DFT results

Calculations on an O interstitial in Si₂CN₄ [Aea2] with r²SCAN yield a distance from the O atom to its nearest neighbour, N (charge 0) of 1.49 Å and a distance from the O atom to its nearest neighbour, Si (charge -2) of 1.68 Å.